Calculations on the rubidium radium niobium oxide RbRa2Nb3O10 (No. 8) with DFT-HSE06 yield a mean atomic volume of 15.0 Å^3/atom.
With DFT-HSE06, we obtain for the cesium silver gold antimonide Cs3AgAu2Sb2 (No. 12) a total magnetic moment per atom of 0.00 Bohr magnetons per atom.
Calculations on the bismuth antimonide Bi11Sb (No. 6) with r²SCAN+D4 yield a computed difference between the minimum direct gap and the fundamental band gap of the freestanding monolayer of 0.00 eV, a monolayer ionization potential of 4.34 eV, a ΔE_vac across an isolated layer of 0.10 eV, a computed ΔEg (free-standing 1L − bulk) of 0.96 eV and an isolated-layer net areal moment density m/A of 0 μB per nm².
Calculations on Ho3Mg3RhGa2 (P-62m) with DFT-r2SCAN (remark: 4f moments left out) yield a total magnetic moment per atom of 0.00 Bohr magnetons per atom.
Calculations on the sodium terbium oxide NaTbO2 (No. 141) with DFT-HSE06 (remark: 4f levels left out) yield a computed Eg of 5.53 eV.
Calculations on BiTh2ON (No. 131) with r²SCANh yield a mean atomic volume of 21.6 Å^3/atom.
With DFT-r2SCAN, we obtain for the vanadium iron cobalt hydride VFe2Co3H3 (No. 157) a mean atomic volume of 8.2 Å^3/atom.
With r²SCAN+U, we obtain for the barium copper iron oxide Ba4CuFe3O12 (No. 229) a theoretical density of 6.50 g/cm³, an E_compound − E_competing phases of 87 meV/atom and a total DOS at the Fermi energy of 0.45 per eV per atom.
Calculations on NdPd2Ag5 intermetallic (No. 139) with DFT-r2SCAN yield a mean atomic volume of 18.2 Å^3/atom.
With r²SCAN+U, we obtain for the titanium tungsten bromide TiWBr6 (No. 84) a transport spin polarization for the optimal current direction of 0.0 %, a maximum altermagnetic splitting ΔE_max of 0.00 eV, an average altermagnetic spin splitting of 0.000 eV and an energy of the lowest non-altermagnetic order relative to the lowest altermagnetic order of -0.4 meV per magnetic atom.
With r²SCAN+U, we obtain for KCuCoF6 (P4/nmm) a total magnetic moment per atom of 0.00 Bohr magnetons per atom.
Calculations on the lithium lead fluoride Li2PbF6 (No. 136) with HSEsol yield a computed minimum direct energy gap of 5.72 eV, a computed band gap with SOC of 5.71 eV, a theoretical density of 5.31 g/cm³ and an E_compound − E_competing phases of 14 meV/atom.